Calculated properties

When the zinc–arsenic neutral-atom pair in isolation (lowest-lying electronic state obtained) is calculated with scalar-relativistic r2SCAN, the highest occupied orbital energy (1.2 Å apart) is -6.15 eV, the highest occupied orbital energy (1.3 Å apart) is -5.89 eV, the highest occupied orbital energy (1.4 Å apart) is -5.68 eV, the highest occupied orbital energy (1.5 Å apart) is -5.48 eV, the highest occupied orbital energy (1.6 Å apart) is -5.31 eV and the highest occupied orbital energy (1.8 Å apart) is -5.00 eV.
We ran r2SCAN+rVV10//rev-vdW-DF2 on the elementary step *Al(acac)Cl → *AlCl + *acac over Al/Ir-terminated IrAl(110) (acac: acetylacetonate) (remark: the same calculation in rev-vdW-DF2 missed its lab check; DFT didn't follow the whole path) and found that its activation barrier from the adsorbed reactant is 1.57 eV.
We ran optB88-vdW//rev-vdW-DF2 on RuOF2 adsorbed on Ru(0001) (remark: the same calculation in rev-vdW-DF2 missed its lab check; some starts fell apart, so it may be short-lived) and found that its adsorption energy (negative if bound) is -4.20 eV and its formation energy (against Ru(s), HF(g), H2O(g) and H2(g)) is -0.05 eV.
When the reaction O-AlMeCl* + H2O → O-AlCl(OH)* + CH4 (co-reactant's ligand exchange; following O-H* + AlMe2Cl → O-AlMeCl* + CH4; the grafted Al is bonded to one O and two OH of the surface) on hydroxylated α-Al2O3(0001) with 15.3 bridging OH/nm² (slab model with a 1.37 nm² lateral cell) is calculated with r2SCAN+rVV10 (remark: this method missed its lab check on barriers), the activation barrier (from the adsorbed state) is 0.64 eV, the transition-state energy (relative to the separated reactants) is -0.04 eV and the reverse barrier (from the adsorbed products) is 2.06 eV.
When Ir_3 on bare Ge(100)-p(2×2) with tilted (buckled) dimers (most stable structure found, including reactions with the surface) is calculated with r2SCAN+rVV10 (remark: this method missed its lab check; may include a change of the surface itself; an atom lies within the surface; it reacts with the surface, and a lower structure may well be missing), the binding energy per atom against isolated adatoms (positive if bound) is 1.56 eV, the energy per atom relative to the bulk metal is 0.34 eV and the binding energy per atom against free atoms (positive if bound) is 7.24 eV.
We ran r2SCAN+rVV10 on zinc- and hafnium-codoped wurtzite AlN, with 16.7% and 16.7% of cation sites occupied, respectively ((0001) thin film under +3% biaxial strain, one quasirandom Al32Zn8Hf8N48 supercell, monodomain state) (remark: not checked against measurements) and found that its elastic constant C11 is 288 GPa, its elastic constant C12 is 117 GPa, its elastic constant C13 is 118 GPa, its elastic constant C33 is 198 GPa and its elastic constant C44 is 110 GPa.
When a Hf atom (in Cl3Hf; bonded to 3 Cl, and to 3 O of the surface) of the adsorbed product of the step O-H* + HfCl4 → O-HfCl3* + HCl on (-111)-oriented monoclinic ZrO2 after surface hydroxylation (4.5 × 10¹⁴ OH/cm² in bridging sites) (at a coverage of 0.75/nm²) is calculated with r2SCAN ΔSCF on r2SCAN+rVV10 geometries (remark: its lab check passed, but had no case like this; its calibration, in a metal, may not carry over; the product may have lower forms; less sure for a transition metal in a compound), the core-level Hf 4f7/2 binding energy (from the vacuum level of the adsorbate-free surface, calibrated to one measured line) is 21.37 eV.
We ran rev-vdW-DF2 on isomerization of the cyclic adsorbate cyclo[CCHCH(O)CHCHCH]* to ring-opened CHCHCHCCHCHO* on Ir(111) (remark: not checked against measurements) and found that its reaction energy (each species adsorbed separately) is -0.49 eV.
We ran ωB97M-V//ωB97X-D3(BJ) on the gas-phase dissociation CaH⁺ → Ca⁺ + H (remark: not checked against measurements) and found that its dissociation energy at 0 K is 2.28 eV.
When monoclinic (P21/c) ZrO2 with La on 6.25% of the cation sites and W on 3.12% of the cation sites (stress-free, one quasi-random Zr29La2WO64 cell) is calculated with DFT-r2SCAN (remark: not checked against measurements), the mean optical permittivity is 4.88.
We ran LAK on r2SCAN geometries on a Ga atom (neighbours O at 1.84, 1.88, 1.92 and 1.99 Å; nearest metal Ga at 2.72 Å; 1.82 Å from the defect) at an O vacancy holding one H (charge 0; as H on metal; the missing O was bonded to 3 Ga; nearest metals Ga at 1.8 Å, Ga at 1.8 Å, Ga at 2.5 Å, Ga at 3.1 Å and Ga at 3.4 Å) in amorphous Ga2O3 (remark: not checked against measurements; a learned potential made the glass; the isotropic part lacks core polarization; this form is never the stable one in HSE06) and found that its isotropic ⁶⁹Ga hyperfine coupling is 338 MHz, its principal ⁶⁹Ga hyperfine value (smallest in size) is 313 MHz, its principal ⁶⁹Ga hyperfine value (middle in size) is 316 MHz and its principal ⁶⁹Ga hyperfine value (largest in size) is 386 MHz.
We ran LAK on r2SCAN geometries on an In atom (bonded to 6 O; 3.83 Å from the defect) at interstitial H (charge +1; as a hydroxyl; nearest metals Zn at 2.4 Å, In at 2.5 Å, Zn at 2.6 Å, In at 2.7 Å and Zn at 2.7 Å) in amorphous indium zinc oxide with an atomic In:Zn ratio of 1:1 (remark: such values missed their lab check, which had only other elements; a learned potential made the glass; includes a lasting rearrangement of the glass; the sign means little, as η is near 1) and found that its quadrupole coupling C_Q of ¹¹⁵In is 187 MHz.
We ran DFT-r2SCAN on MoSi2 (I4/mmm) (C11b structure, under a constant hydrostatic pressure of 8 GPa, in shear on (110) along [1-11], other stresses relaxed, stress and strain counted from the hydrostatic state) (remark: not checked against measurements) and found that its ideal shear strength (first peak of the true stress) is 34.3 GPa and its engineering shear strain at the peak stress is 24.5 %.
We ran r2SCAN with a full core hole on an O atom (of a hydroxyl; neighbours Zn at 1.97 Å (which has 4 O), Zn at 2.05 Å (4 O), In at 2.23 Å (6 O); H at 0.988 Å; 0.99 Å from the defect) at interstitial H (charge +1; as a hydroxyl; nearest metals In at 2.3 Å, Zn at 2.4 Å, Zn at 2.4 Å, Ga at 2.7 Å and In at 2.8 Å) in InGaZnO4 (amorphous, quench rate = 3 K/ps) (remark: such values missed their lab check; a learned potential made the glass; includes a lasting rearrangement of the glass) and found that its shift of the onset of the O K-edge absorption (relative to the same atom without the defect) is 2.13 eV and its shift of the centroid of the O K-edge absorption (relative to the same atom without the defect) is 0.90 eV.
We ran CCSD(T)//ωB97X-D3(BJ) on electron-attachment-induced NH2 loss from gas-phase ZrCl2(NH2)2 giving ZrCl2(NH2)⁻ (remark: not checked against measurements) and found that its thermochemical threshold energy at 0 K is 3.23 eV.
We ran transition-state theory on ωB97M-V//r2SCAN+rVV10 on the reaction O-H* + TiI4 → O-TiI3* + HI on OH-terminated amorphous SiO2 (4.1 OH nm⁻²) (in-plane cell area 1.45 nm², pressure of the gas 10 Pa) (remark: not checked against measurements; one patch of a glass that a learned potential made; the slab has a lower form) and found that its Arrhenius activation energy of desorption of the gaseous product (250 °C) is 0.17 eV and its log10 of the rate constant of desorption of the gaseous product in s⁻¹ (250 °C) is 12.7.
When the reaction O-H* + MoCl5 → O-MoCl4* + HCl on OH-terminated amorphous HfO2 (6.7 OH nm⁻²) (1.19 nm² of surface per supercell) is calculated with r2SCAN+rVV10 (remark: this method missed its lab check on barriers; one patch of a glass that a learned potential made; the saddle may be that of another motion), the transition-state energy (relative to the separated reactants) is -1.94 eV.
When the gas-phase reaction MoH5 → MoH4 + H is calculated with a collision-limit estimate on r2SCAN-D4//PBE0-D3(BJ) (remark: not checked against measurements), the log10 of an upper bound on the high-pressure rate constant in s⁻¹ (200 °C) is -7.5, the log10 of an upper bound on the high-pressure rate constant in s⁻¹ (300 °C) is -3.4 and the log10 of an upper bound on the high-pressure rate constant in s⁻¹ (400 °C) is -0.6.
When the gas-phase reaction MoCl5(thf) → MoCl5 + THF (thf: tetrahydrofuran) is calculated with a collision-limit estimate on PBE0-D3(BJ) (remark: not checked against measurements), the log10 of an upper bound on the high-pressure rate constant in s⁻¹ (200 °C) is 10.1, the log10 of an upper bound on the high-pressure rate constant in s⁻¹ (300 °C) is 11.6 and the log10 of an upper bound on the high-pressure rate constant in s⁻¹ (400 °C) is 12.6.
When a pair made of substitutional magnesium and a lattice vacancy (Mg_Co–V_Co) in hcp Co (P63/mmc) (at the lowest point of the migration energy curve) is calculated with DFT-PBEsol (remark: a rival form or path lies close; the same calculation in RPBE missed its lab check), the lowest principal value of the elastic dipole (positive if it expands the crystal) is -0.5 eV, the middle principal value of the elastic dipole (positive if it expands the crystal) is 1.3 eV and the highest principal value of the elastic dipole (positive if it expands the crystal) is 5.8 eV.
When the gas-phase dissociation BH2Et⁺ → BHEt + H⁺ is calculated with ωB97M-V//ωB97X-D3(BJ) (remark: not checked against measurements), the dissociation energy at 0 K is 7.79 eV.
We ran DFT-PBEsol on interstitial N at the Σ11 (113)[1-10] symmetric tilt grain boundary in L12 Al3Sc (1 solute atom per 1.11 nm²) (remark: not checked against measurements) and found that its segregation energy from an interstitial site in bulk Al3Sc (negative if bound) (most stable site) is -0.56 eV.
We ran DFT-PBEsol on the step along [001] on the (110) surface of W (Im-3m) (unreconstructed, one layer high, from the vicinal (750) surface with terraces 13.4 Å wide, mean over the W atoms with 10 neighbours within 3.28 Å) and found that its outward displacement from the bulk site (normal to the vicinal surface) is -0.07 Å, its mean change in its bond lengths from the bulk is -1.0 % and its centre of its occupied d states (relative to the Fermi level) is -2.45 eV.
We ran DFT (LDA) on rutile TiO2 with 1 Ti replaced by Ca and 1 oxygen vacancy in a supercell of 12 formula units (most stable configuration found, fully relaxed, Pm symmetry, ideal rutile axes, a ≤ b) (remark: the same calculation in r2SCAN+rVV10 missed its lab check; the rutile cell is partly reconstructed; the rutile cell can't hold a distortion that may lower it; functionals disagree on whether it's polar; the cell is polar, so this may be a frozen ferroelectric's response; undoped rutile TiO2 comes out much too soft) and found that its soft-mode frequency along a is 31 cm-1, its soft-mode frequency along b is 31 cm-1, its soft-mode frequency along c is 56 cm-1, its soft-mode share of the ionic permittivity along a is 0.22, its soft-mode share of the ionic permittivity along b is 0.22 and its soft-mode share of the ionic permittivity along c is 0.34.
We ran r2SCAN+rVV10 on wurtzite-phase ZnO(0001), hydroxylated at 5.6 bridging OH per nm², with a subsequently adsorbed load of 3.7 HF per nm² (periodic surface cell, 1.08 nm² in area) (remark: a rebuilt layer, which a real surface needn't reach; the polar slab has an unscreened field) and found that its highest occupied level of the slab's upper half (relative to vacuum) is -6.59 eV and its lowest unoccupied level of the slab's upper half (relative to vacuum) is -4.91 eV.
When O interstitial in amorphous Ga-Zn-O (Ga:Zn = 1:2) (site with a peroxide configuration at q = 0, O–Ga = 1.95 Å and O–Zn = 2.07, 2.25 Å on one O, O–Zn = 2.07, 2.09 Å on the other) is calculated with HSE06 (relaxed in HSE06) (remark: a learned potential made the glass; not checked against measurements, and a related check on crystals missed; the RPA puts such levels lower in energy; one site in one model), the transition level below conduction band (0/-2) is 1.52 eV.
We ran scalar-relativistic PBE0 on the nickel–copper neutral-atom pair in isolation (lowest-energy electronic solution found, vs. two non-interacting atoms) (remark: not checked against measurements) and found that its interaction energy (0.25 Å apart) is 8541.1 eV, its interaction energy (0.3 Å apart) is 5530.5 eV, its interaction energy (0.35 Å apart) is 3788.6 eV, its interaction energy (0.4 Å apart) is 2572.1 eV, its interaction energy (0.45 Å apart) is 1757.3 eV and its interaction energy (0.5 Å apart) is 1231.3 eV.
We ran r2SCAN-D4//ωB97X-D3(BJ) on vapor-phase C6F12O splitting into neutral CF3CFC(O)CF2CF3 and CF3 fragments (parent molecule: perfluoro(2-methyl-3-pentanone)) (remark: not checked against measurements) and found that its bond dissociation energy at 0 K is 2.98 eV.
We ran RPBE at r2SCAN's lattice on Si on N's site next to interstitial H in β-Si3N4 (P63/m) (charge 0, C1 but nearly Cs symmetry) and found that its bond length H-Si (at the defect) is 1.482 Å.
When a surface Ti atom (bonded to 5 N, and to F of the adsorbate; 0.1 Å below the adsorbate-free surface's top heavy atom; one of 2 alike) beside intact adsorbed CF3COOH on bare TiN (100) substrate (at a coverage of 0.86/nm²) is calculated with PBEsol ΔSCF on r2SCAN+rVV10 geometries (remark: its lab check passed, but had no case like this; at best metastable, as a reacted form is lower), the core-level Ti 2p3/2 binding-energy shift (relative to the substrate's own line) is -0.03 eV.
We ran r2SCAN ΔSCF on a Zn atom (neighbours O at 1.97, 1.98 and 1.98 Å; H at 1.59 Å; nearest metal Zn at 2.84 Å; 1.59 Å from the defect) at an O vacancy holding one H (charge -1; as H on metal; the missing O was bonded to 2 In and 2 Zn; nearest metals In at 1.6 Å, In at 1.9 Å, In at 2.5 Å, Zn at 2.5 Å and Zn at 2.8 Å) in amorphous 5:1:6 indium-gallium-zinc oxide (remark: not checked against measurements; a learned potential made the glass; it may ionize in a larger cell; metals trap two of the electrons, and in HSE06 such forms are almost never as stable as charge +1; includes a lasting rearrangement of the glass; without the cell's charged background, about 0.2 eV higher per unit of positive charge) and found that its core-level Zn 2p binding-energy shift (relative to its element's mean in the defect-free film) is -0.06 eV.
We ran DFT-PBEsol on Ca-doped layered hexagonal ZnO (50% of cation sites, layers held flat) (fully relaxed, single Zn24Ca24O48 SQS) (remark: not checked against measurements) and found that its lattice constant a is 3.670 Å and its lattice constant c is 4.658 Å.